Computed values

formula; space group; functional; strongest infrared line wavenumber [cm-1]; absolute infrared intensity of the most intense band [km/mol]; total infrared intensity [km/mol]; highest polar LO phonon frequency [cm-1]
WOI₃; P4₂/mnm, no. 136; r²SCAN+U+rVV10 and HSE06; 484; 7100; 7670; 696
CoFeO(PO₄); Pnma, no. 62; r²SCAN+U and HSE06; 1003; 1317; 7394; 1188
Mg₄P₆N₁₂Te; I4̄3m, no. 217; r2SCAN; 1036; 15088; 29353; 1169
Sr₃MgGeN₄; Pnna, no. 52; r2SCAN; 495; 1684; 8052; 665
V2WO6; P42/mnm; PBEsol+U; 551; 5591; 14832; 752
CdZn2S3; Cc; r2SCAN; 256; 537; 1660; 337
cobalt phosphide (CoP₂); P2₁/c, no. 14; r2SCAN; 357; 638; 2599; 490
potassium sodium gallium phosphide (K₂NaGaP₂); Ibam, no. 72; r²SCAN+rVV10 and r²SCAN; 240; 888; 1850; 322
SrLaPSe; R3m, no. 160; r²SCAN+rVV10 and r²SCAN; 208; 1159; 2046; 289
RbBrO₃; R3m, no. 160; r2SCAN; 770; 1058; 1443; 836
Al₄GeO₈; C2/m, no. 12; r2SCAN; 661; 2112; 9880; 947
strontium copper platinum oxide (Sr₃CuPtO₆); C2/c, no. 15; r²SCAN and HSE06; 514; 888; 5813; 632
rhodium tantalum oxide (RhTaO₄); I4₁md, no. 109; r2SCAN; 456; 1408; 6305; 819
Mg₄P₆N₁₂S; I4̄3m, no. 217; r2SCAN; 1035; 14046; 28044; 1175
La2GeI2; R-3m; r²SCAN+rVV10 and r²SCAN; 120; 1613; 2053; 194
barium copper titanium sulfide (BaCuTiS₃); Cmcm, no. 63; r²SCAN and HSE06; 214; 1195; 3028; 346
Ca₂NI; P6₃/mmc, no. 194; r2SCAN; 270; 2049; 2837; 468
LiPbP₃O₉; P1̄, no. 2; r2SCAN; 873; 1349; 10713; 1329
MgPdTeO6; P-31c; r2SCAN; 533; 3051; 5466; 714
MnZrF6·5H2O; C2; r²SCAN+U+rVV10 and HSE06; 3304; 3228; 19727; 3682
La₂Si₂O₇; C2/m, no. 12; r2SCAN; 889; 2298; 9923; 1080
sodium palladium oxide (Na₂Pd₃O₄); Immm, no. 71; r2SCAN; 541; 1403; 3144; 607
ferroelectric LiTaO3; R3c; r2SCAN; 586; 1842; 7180; 851
LuY7O12; I212121; r2SCAN; 365; 2113; 16542; 622